DFT results

LAK gives FeNi2 (space group Cmmm) a density of states within about 0.4 eV of the Fermi level of 0.594 states/eV per atom, a spin polarisation near the Fermi level of -59.07 % and a largest spin moment on one atom of 3.149 μB. PBE gives PbZn3SeSTe2 (space group Cm) (remark: doubtful) a mean electronic relative permittivity of 9.295 and a long-wavelength refractive index (mean over directions) of 3.049.